Computed values

DFT (PBEsol) gives Zn+Zr co-substituted GaN in the zinc blende structure (cation site fractions: Zn 25%, Zr 25%) (stress-free, one quasi-random Ga24Zn12Zr12N48 cell) (remark: not checked against measurements) a ΔE vs. wurtzite (B4) of 34.6 meV per formula unit.

r²SCAN+rVV10 predicts that GaN with dual cation substitution by Ca (8.33%) and Hf (8.33%) in the layered-hexagonal (h-BN-type) phase, layers held planar (stress-free, one quasi-random Ga40Ca4Hf4N48 cell) (remark: not checked against measurements) has a ΔE vs. wurtzite (B4) of 341.1 meV per formula unit.

r2SCAN meta-GGA predicts that rock salt-type GaN:Sc (25% of cations) (stress-free, one quasi-random Ga36Sc12N48 cell) (remark: the same calculation in r2SCAN+rVV10 missed its lab check) has a ΔE vs. wurtzite (B4) of 538.0 meV per formula unit.

r²SCAN+rVV10 predicts that rock salt ZnO (stress-free) (remark: this method missed its lab check) has a ΔE vs. wurtzite (B4) of 151.7 meV per formula unit.

DFT-LDA predicts that Gd-doped layered hexagonal Ga₀.₇₅Sc₀.₂₅N (8.33% of cation sites, layers held flat) (stress-free, one quasi-random Ga32Sc12Gd4N48 cell) (remark: not checked against measurements) has a ΔE vs. wurtzite (B4) of 210.6 meV per formula unit.

r2SCAN meta-GGA predicts that layered hexagonal (held flat) ZnO with Ca on 8.33% of the cation sites (stress-free, one quasi-random Zn44Ca4O48 cell) (remark: not checked against measurements) has a ΔE vs. wurtzite (B4) of 103.1 meV per formula unit.

r²SCAN+rVV10 predicts that rs-Al₀.₆₇Sc₀.₃₃N doped with 4.17 cation% Ca and 4.17 anion% O (stress-free, one quasi-random Al30Sc16Ca2N46O2 cell) (remark: this method missed its lab check) has a ΔE vs. wurtzite (B4) of 131.0 meV per formula unit.

DFT-LDA gives zinc blende Al0.67Sc0.33N with Zn on 12.5% of the cation sites and compensating vacancies on 4.17% of the N sites (stress-free, one quasi-random Al26Sc16Zn6N46 cell) (remark: not checked against measurements) a ΔE vs. wurtzite (B4) of 105.4 meV per formula unit.

DFT-LDA gives AlN:Be,O (layered hexagonal, planarity enforced, Be = 8.33% of cations, O = 8.33% of anions) (stress-free, one quasi-random Al44Be4N44O4 cell) (remark: not checked against measurements) a ΔE vs. wurtzite (B4) of 182.4 meV per formula unit.

r2SCAN meta-GGA predicts that rock salt-type AlN:La (8.33% of cations) (stress-free, one quasi-random Al44La4N48 cell) (remark: the same calculation in r2SCAN+rVV10 missed its lab check) has a ΔE vs. wurtzite (B4) of 522.7 meV per formula unit.

DFT-LDA gives sphalerite-type AlN with Sc occupying 16.7% of the cation sublattice (stress-free, one quasi-random Al40Sc8N48 cell) (remark: not checked against measurements) a ΔE vs. wurtzite (B4) of 89.4 meV per formula unit.

r²SCAN+rVV10 predicts that rock salt-type GaN:Y (41.7% of cations) (stress-free, one quasi-random Ga28Y20N48 cell) (remark: this method missed its lab check) has a ΔE vs. wurtzite (B4) of 289.2 meV per formula unit.

DFT (PBEsol) gives Mg-doped layered hexagonal ZnO (25% of cation sites, layers held flat) (stress-free, one quasi-random Zn36Mg12O48 cell) (remark: not checked against measurements) a ΔE vs. wurtzite (B4) of 73.1 meV per formula unit.

HSE06 on r²SCAN+rVV10 geometries predicts that zinc blende AlN with Ca on 8.33% of the cation sites and Zr on 8.33% of the cation sites (stress-free, one quasi-random Al40Ca4Zr4N48 cell) (remark: not checked against measurements) has a ΔE vs. wurtzite (B4) of 66.4 meV per formula unit.

DFT (PBEsol) gives magnesium and silicon co-doped GaN, rocksalt phase, at 16.7% and 16.7% of the cation sites, respectively (stress-free, one quasi-random Ga32Mg8Si8N48 cell) (remark: the same calculation in r2SCAN+rVV10 missed its lab check) a ΔE vs. wurtzite (B4) of 614.6 meV per formula unit.

r2SCAN meta-GGA predicts that Y-doped layered hexagonal AlN (50% of cation sites, layers held flat) (stress-free, one quasi-random Al24Y24N48 cell) (remark: not checked against measurements) has a ΔE vs. wurtzite (B4) of 151.1 meV per formula unit.

DFT-LDA predicts that lithium and gallium co-doped ZnO, rocksalt phase, at 8.33% and 8.33% of the cation sites, respectively (stress-free, one quasi-random Zn40Li4Ga4O48 cell) (remark: the same calculation in r2SCAN+rVV10 missed its lab check) has a ΔE vs. wurtzite (B4) of 138.5 meV per formula unit.

DFT-LDA predicts that layered hexagonal (held flat) Al0.67Sc0.33N with Ti on 6.25% of the cation sites and compensating vacancies on 2.08% of the cation sites (stress-free, one quasi-random Al28Sc16Ti3N48 cell) (remark: not checked against measurements) has a ΔE vs. wurtzite (B4) of -0.7 meV per formula unit.

DFT-LDA gives layered hexagonal (held flat) AlN with La on 16.7% of the cation sites, with the dopants filling adjacent basal planes in turn (stress-free, Al40La8N48 cell) (remark: not checked against measurements) a ΔE vs. wurtzite (B4) of 344.4 meV per formula unit.

r2SCAN meta-GGA gives sphalerite-type AlN with Ga occupying 50% of the cation sublattice (stress-free, one quasi-random Al24Ga24N48 cell) (remark: not checked against measurements) a ΔE vs. wurtzite (B4) of 24.4 meV per formula unit.

DFT (PBEsol) predicts that rs-Al₀.₇₅Sc₀.₂₅N doped with 2.08 cation% Mg and 2.08 anion% O (stress-free, one quasi-random Al35Sc12MgN47O cell) (remark: the same calculation in r2SCAN+rVV10 missed its lab check) has a ΔE vs. wurtzite (B4) of 67.9 meV per formula unit.

DFT-LDA gives rock salt-type Ga₀.₇₅Sc₀.₂₅N:Gd (12.5% of cations) (stress-free, one quasi-random Ga30Sc12Gd6N48 cell) (remark: the same calculation in r2SCAN+rVV10 missed its lab check) a ΔE vs. wurtzite (B4) of 333.4 meV per formula unit.

r²SCAN+rVV10 gives layered hexagonal (held flat) AlN with Sc on 41.7% of the cation sites, with the dopants filling whole columns along c (stress-free, Al28Sc20N48 cell) (remark: not checked against measurements) a ΔE vs. wurtzite (B4) of 73.7 meV per formula unit.

DFT-LDA predicts that La-doped layered hexagonal Al₀.₇₅Sc₀.₂₅N (2.08% of cation sites, layers held flat) (stress-free, one quasi-random Al35Sc12LaN48 cell) (remark: not checked against measurements) has a ΔE vs. wurtzite (B4) of 94.5 meV per formula unit.